Simulation summary

1. Sr2USe4 [Pbam]: r2SCAN+rVV10 magnetic moment 0.00 μB/atom
2. YMnGa$_{6}$ intermetallic [#123]: r2SCAN magnetic moment 0.00 μB/atom
3. CsCuScF$_{6}$ (cesium copper scandium fluoride) [#74]: r2SCAN magnetic moment 0.00 μB/atom
4. Cs$_{2}$Cu$_{3}$PuCl$_{12}$ (cesium copper plutonium chloride) [#12]: r2SCAN+U+rVV10 magnetic moment 0.28 μB/atom
5. Cu$_{2}$U$_{3}$Se$_{7}$ (copper uranium selenide) [#173]: r2SCAN magnetic moment 0.50 μB/atom
6. Cu$_{3}$GaF$_{8}$ (copper gallium fluoride) [#5]: r2SCAN magnetic moment 0.17 μB/atom
7. monoclinic RuNaK2F6 [P2_1/c]: r2SCAN magnetic moment 0.00 μB/atom
8. Ca$_{2}$Ba$_{2}$Sb$_{2}$F [#139]: r2SCAN+rVV10 magnetic moment 0.14 μB/atom
9. Tl2MgCrF6 [I4/mmm]: r2SCAN+U magnetic moment 0.40 μB/atom
10. BiRuO$_{4}$ (bismuth ruthenium oxide) [#14]: r2SCAN magnetic moment 0.00 μB/atom
11. Li$_{5}$Cr$_{2}$N$_{5}$ (lithium chromium nitride) [#2]: r2SCAN magnetic moment 0.17 μB/atom
12. C$_{28}$H$_{46}$Mn [#2]: r2SCAN+rVV10 magnetic moment 0.01 μB/atom
13. Ni$_{4}$P$_{3}$S$_{5}$ [#146]: r2SCAN magnetic moment 0.09 μB/atom
14. AgScUSe$_{4}$ (silver scandium uranium selenide) [#74]: r2SCAN+rVV10 magnetic moment 0.00 μB/atom
15. KMnRhCl$_{6}$ (potassium manganese rhodium chloride) [#149]: r2SCAN+U+rVV10 magnetic moment 0.56 μB/atom
16. NaFe$_{2}$(SO$_{3}$)$_{2}$(OH)·H$_{2}$O [#2]: r2SCAN+U+rVV10 magnetic moment 0.00 μB/atom